First-principles data

## Ruddlesden-Popper barium orthostannate, Ni incorporated on the Sn sublattice (Ni_Sn), 1 in 5
HSE06 hybrid DFT results
computed HOMO-LUMO energy gap ΔE_HL: 2.547 eV

## Nb5Se4 (I4/m), (110) face, 20.9 Å film
r2SCAN+SOC results
density of states within about 0.2 eV of the Fermi energy: 0.463 states/eV per atom

## manganese orthogermanate (Pbam), (010) face, 13.9 Å film
GGA-PBEsol results
remark: not the ground state; doubtful: the result may have an error that comes from the set-up or the analysis
maximum atom-resolved spin moment: 4.193 Bohr magnetons

## indium phosphate (I-4)
GGA-PBEsol results
arithmetic mean of the Voigt and Reuss shear moduli: 8.71 GPa
polycrystalline Young's modulus (Hill): 22.37 GPa
elastic stiffness c11: 34.92 GPa
elastic stiffness c12: 0.47 GPa
elastic stiffness c13: 15.20 GPa